Calculated properties

* 4H-SiC (P63mc), vanadium (V, which isn't a vacancy) on Si's site next to interstitial C, 4H polytype, charge +2, spin 1/2, on the quasi-cubic site of Si, about Cs symmetry, nucleus: V with 5 C at 1.78 to 2.13 Å and 3 Si at 2.47 to 2.56 Å, part of the defect and with the most spin: r2SCAN on HSE06 geometries (remark: not checked against measurements) ⁵¹V nuclear quadrupole coupling constant (NQCC) -9.90 MHz
* gallium(III) arsenide, vanadium-on-gallium substitution, charge -1, spin 3/2, about C3v symmetry, nucleus: V with 4 As at 2.50 to 2.51 Å, part of the defect and with the most spin: PBEsol on HSE06 geometries (remark: not checked against measurements) ⁵¹V nuclear quadrupole coupling constant (NQCC) 4.85 MHz
* monoclinic hafnia (#14), vanadium-on-hafnium substitution, charge 0, spin 1/2, about C1 symmetry, nucleus: V with 7 O at 1.84 to 2.34 Å, part of the defect and with the most spin: DD-PBE0 on HSE06 geometries (remark: not checked against measurements) ⁵¹V nuclear quadrupole coupling constant (NQCC) 10.8 MHz
* silicon, vanadium in an interstitial position next to a substitutional gold atom, charge +1, spin 1/2, about C2v symmetry, nucleus: V with 9 Si at 2.43 to 2.77 Å and 1 Au at 2.75 Å, part of the defect and with the most spin: DFT-HSE06 (remark: not checked against measurements; the ground state is unsure; may be spin-contaminated) ⁵¹V nuclear quadrupole coupling constant (NQCC) 3.68 MHz, EFG asymmetry (Vxx − Vyy)/Vzz 0.31